First-principles data

## La4SiSeS2 in P2/m
DFT-PBEsol results
remark: without LO-TO splitting
top zone-centre optical mode: 276 cm⁻¹

## tetragonal HfAgPtZn in No. 119
HISS+SOC results
theoretical band gap: 0.00 eV

## trigonal Hf₂N in No. 164
DFT-r2SCAN results
N(E) within ~0.2 eV of E_F: 0.668 states/eV per atom
mean Fermi speed: 3.380 10⁵ m/s
polarization-averaged intraband plasma energy: 4.186 eV
in-plane Drude plasma frequency: 4.050 eV
free-carrier plasma energy in the c direction: 4.445 eV
orientationally averaged ρλ figure of merit: 11.91 10⁻¹⁶ Ω m²

## monoclinic KGaBr₃ in No. 12
DD-r2SCANH results
theoretical lowest direct band-gap energy E_dir: 5.765 eV

## monoclinic Nb₁₀SnPb in No. 12, -2.25% [100] uniaxial strain
DFT-r2SCAN results
theoretical band gap: 0.00 eV

## monoclinic MgPb₃Sn₂Te₆ in No. 12
SCAN+rVV10 results
hole conductivity effective mass (directional harmonic mean): 0.112 m₀

## orthorhombic MgCdO₂ in No. 59
HSE06+BSE results
589 nm refractive index with excitonic contributions included: 2.232

## orthorhombic PbHg₂ZnTe₂S₂ in No. 25
SCAN results
remark: doubtful: it includes the strain energy of another functional's geometry
energy relative to the composition-weighted average of PbHg₂ZnTe₄ and PbHg₂ZnS₄ in their Pmm2 forms: 63.16 meV per atom

## tetragonal AuPd₂In₃ in No. 123
r2SCAN+SOC results
formation energy: -0.41 eV atom⁻¹

## tetragonal RbNaMg₂P₂ in No. 99
DFT-r2SCAN results
theoretical lowest direct band-gap energy E_dir: 1.765 eV

## tetragonal CuZnHgBSe₄ in No. 82, with the lattice vectors of CuZnHgBS₄
DFT-PBEsol results
theoretical lowest direct band-gap energy E_dir: 0.753 eV

## ilmenite CdSnO3 in R-3
PET-OMAD-S (machine-learned potential) results
single-crystal elastic constant C44: 27.78 GPa
Hill-averaged Poisson ratio: 0.365
isotropic aggregate V_P: 5.217 km/s
polycrystalline shear wave velocity: 2.406 km/s
Θ_D (elastic): 343.1 K
measured: CdSnO3 (perovskite structure, Pnma): longitudinal speed of sound = 6.33 km/s (polycrystal), transverse speed of sound = 3.38 km/s (polycrystal)

## tetragonal BaLa₂Cd in No. 99
r2SCAN+SOC results
average volume per atom: 38.4 Å3/atom

## tetragonal InAl₂BN₄ in No. 111, +3.6% axial strain along [001] at fixed cross-section
DFT-HSE06 results
theoretical lowest direct band-gap energy E_dir: 3.246 eV

## tetragonal MgPt₂Ga in No. 123
DFT-PBEsol results
single-crystal elastic constant C33: 232.8 GPa
single-crystal elastic constant C44: 73.33 GPa
polarization-averaged intraband plasma energy: 7.254 eV
in-plane Drude plasma frequency: 5.921 eV
free-carrier plasma energy in the c direction: 9.366 eV
orientationally averaged ρλ figure of merit: 11.49 10⁻¹⁶ Ω m²

## orthorhombic Sc₂AlN₃ in No. 47
PET-OMAD-S (machine-learned potential) results
modulus of rigidity (Hill average): 164.0 GPa
isotropic Young's modulus in the Voigt–Reuss–Hill (VRH) scheme: 391.8 GPa
Hill-averaged Poisson ratio: 0.195
isotropic aggregate V_P: 10.07 km/s
polycrystalline shear wave velocity: 6.198 km/s
Θ_D (elastic): 935.7 K